{"formula": "W2Ta intermetallic", "sg": "P-3m1, #164", "case": "(10-10) slab, 7.9 Å thick layer", "xc": "GGA-PBEsol", "remark": "doubtful: it includes the strain energy of another functional's geometry", "surface energy per unit area [J/m^2]": 3.69}
{"formula": "Ge1 O4 Si1", "sg": "P-421m, #113", "case": "(001) slab, 11.2 Å thick layer", "xc": "GGA-PBEsol", "surface energy per unit area [J/m^2]": 2.65}
{"formula": "CoZnTe2", "sg": "P-3m1", "case": "(10-10) surface, 3.6 Å film", "xc": "SevenNet-l3i5 (machine-learned potential)", "surface energy per unit area [J/m^2]": 0.40}
{"formula": "NiZnSn8 intermetallic", "sg": "C222, #21", "case": "(100) slab, 6.5 Å thick layer", "xc": "GGA-PBEsol", "remark": "doubtful: it includes the strain energy of another functional's geometry", "surface energy per unit area [J/m^2]": 0.51}
{"formula": "W2MoSi6", "sg": "C2/m", "case": "(100) surface, 15.6 Å film", "xc": "r²SCAN", "surface energy per unit area [J/m^2]": 2.61}
{"formula": "ZnAg3 intermetallic", "sg": "P63/mmc, #194", "case": "(0001) slab, 9.3 Å thick layer", "xc": "LDA", "remark": "doubtful: it includes the strain energy of another functional's geometry", "surface energy per unit area [J/m^2]": 1.14}
{"formula": "PbSnS2 (lead tin sulfide)", "sg": "R-3m, #166", "case": "(10-10) slab, 3.6 Å thick layer", "xc": "GGA-PBE", "surface energy per unit area [J/m^2]": 0.36}
{"formula": "CdZnS2 (cadmium zinc sulfide)", "sg": "R3m, #160", "case": "(11-20) slab, 5.9 Å thick layer", "xc": "GGA-PBE", "remark": "doubtful: it includes the strain energy of another functional's geometry", "surface energy per unit area [J/m^2]": 0.36}
{"formula": "Ge1 Ni1 Ru1 Si1", "sg": "P21, #4", "case": "(001) slab, 4.8 Å thick layer", "xc": "SevenNet-l3i5 (machine-learned potential)", "surface energy per unit area [J/m^2]": 1.19}
{"formula": "Ge2 O6 Ti1", "sg": "C2/c, #15", "case": "(001) slab, 5.2 Å thick layer", "xc": "GGA-PBEsol", "surface energy per unit area [J/m^2]": 1.12}
{"formula": "TiCrO4 (titanium chromium oxide)", "sg": "Pmn21, #31", "case": "(100) slab, 7.3 Å thick layer", "xc": "WC", "remark": "doubtful: it includes the strain energy of another functional's geometry", "surface energy per unit area [J/m^2]": 1.37}
{"formula": "bcc wolfram", "case": "(111) slab, 3.6 Å thick layer", "xc": "GGA-PBEsol", "surface energy per unit area [J/m^2]": 3.89, "expt.": "W (Im-3m): mean surface energy = 2.9 J/m² (crystal-vapour)"}
{"formula": "In2Ga3P5 (indium gallium phosphide)", "sg": "Cm, #8", "case": "(010) slab, 6.0 Å thick layer", "xc": "r²SCAN", "remark": "doubtful: it includes the strain energy of another functional's geometry", "surface energy per unit area [J/m^2]": 0.85}
{"formula": "MnGe", "sg": "P213", "case": "(001) surface, 6.9 Å film", "xc": "SevenNet-l3i5 (machine-learned potential)", "surface energy per unit area [J/m^2]": 1.19}
{"formula": "RuRhCoAl3 intermetallic", "sg": "Amm2, #38", "case": "(010) slab, 6.2 Å thick layer", "xc": "GGA-PBEsol", "surface energy per unit area [J/m^2]": 2.50}
{"formula": "pyrite-type palladium diantimonide", "case": "(001) slab, 6.6 Å thick layer", "xc": "SevenNet-0 (machine-learned potential)", "surface energy per unit area [J/m^2]": 0.34}